formula & space group & system & theory & remark & result \\
\hline
ordered Zr0.5Ti0.5I2 & - & tantalum substituting for zirconium (Ta_Zr) in a sheet, 1 in 6 & DFT-PBEsol & - & total spin magnetic moment of the cell 1 μ_B; maximum spin magnetic moment on a single atom 0.257 μ_B \\
Cl3 F1 K2 V1 & Immm, #71 & bromine substituting for chlorine (Br_Cl) (next to 1 V), 1 in 15 & DFT-r2SCAN & not the ground state & total spin magnetic moment of the cell 15 μ_B; maximum spin magnetic moment on a single atom 2.376 μ_B \\
Bi1 Sb3 Se4 Te2 & - & phosphorus substituting for tellurium (P_Te) (next to 1 Bi and 5 Sb) in a sheet, 1 in 4 & DFT-HSE06 & doubtful & total spin magnetic moment of the cell 0.496 μ_B; maximum spin magnetic moment on a single atom 0.079 μ_B \\
Mg1 S4 Se2 Zn5 & P3m1, #156 & neutral zinc vacancy (V_Zn) (site 5 of 5), 36-atom cell & DFT-PBEsol & doubtful: the moment doesn't fit the electron count, so bands are partly filled on this k-mesh & total spin magnetic moment of the cell 0.672 μ_B; maximum spin magnetic moment on a single atom 0.108 μ_B \\
Ga4NP3 & R3m & Si substituting for P (site 2 of 3), 1 in 12 & DFT-PBEsol & doubtful: the moment doesn't fit the electron count, so bands are partly filled on this k-mesh & total spin magnetic moment of the cell 0.688 μ_B; maximum spin magnetic moment on a single atom 0.099 μ_B \\
Al2 Mn1 O8 W1 & Cmmm, #65 & gallium substituting for aluminum (Ga_Al), 1 in 4 & TASK & - & total spin magnetic moment of the cell 6.002 μ_B; maximum spin magnetic moment on a single atom 3.056 μ_B \\
K4 Nb1 O12 Ta3 & Im-3m, #229 & tungsten substituting for tantalum (W_Ta), 1 in 6 & HISS & doubtful & total spin magnetic moment of the cell 0.500 μ_B; maximum spin magnetic moment on a single atom 0.126 μ_B \\
YSc6InN8 & P4/mmm & neutral Sc vacancy (site 3 of 3), 32-atom cell & DFT-r2SCAN & doubtful: the moment doesn't fit the electron count, so bands are partly filled on this k-mesh & total spin magnetic moment of the cell 2.482 μ_B; maximum spin magnetic moment on a single atom 0.263 μ_B \\
Ba1 Cl4 Zn1 & Pbcn, #60 & neutral chlorine vacancy (V_Cl) (site 1 of 2), 24-atom cell & DFT-PBEsol & - & total spin magnetic moment of the cell 1 μ_B; maximum spin magnetic moment on a single atom 0.214 μ_B \\
As4 Cd2 Si1 Sn1 & I-4, #82 & tantalum substituting for tin (Ta_Sn), 1 in 4 & LAK & - & total spin magnetic moment of the cell 1 μ_B; maximum spin magnetic moment on a single atom 0.667 μ_B \\
Ge1 Hf1 O4 & C2/c, #15 & bismuth substituting for hafnium (Bi_Hf), 1 in 4 & DFT-PBEsol & doubtful: it relaxed to a cell whose proportions differ from the given one's by over 8% & total spin magnetic moment of the cell 0.354 μ_B; maximum spin magnetic moment on a single atom 0.072 μ_B \\
Mo2 O9 Zn3 & P21/m, #11 & hydrogen substituting for oxygen (H_O) (site 7 of 7), 1 in 18 & DFT-r2SCAN & - & total spin magnetic moment of the cell 1 μ_B \\
Br6 K1 Na1 Te1 & P312, #149 & neutral bromine vacancy (V_Br), 27-atom cell & DFT (LDA) & - & total spin magnetic moment of the cell 1 μ_B; maximum spin magnetic moment on a single atom 0.512 μ_B \\
Ga2 Ge3 N8 Zn3 & P-4, #81 & neutral gallium vacancy (V_Ga) (site 1 of 2), 32-atom cell & DFT-PBEsol & - & total spin magnetic moment of the cell 3 μ_B; maximum spin magnetic moment on a single atom 0.484 μ_B \\
Cr1 Hf2 N3 & P-3m1, #164 & manganese substituting for chromium (Mn_Cr), 1 in 8 & HISS & - & total spin magnetic moment of the cell 20.36 μ_B; maximum spin magnetic moment on a single atom 4.273 μ_B \\
YSc3Al2N6 & P2/m & neutral Sc vacancy (site 2 of 2), 24-atom cell & DFT-PBEsol & doubtful & total spin magnetic moment of the cell 0.252 μ_B; maximum spin magnetic moment on a single atom 0.030 μ_B \\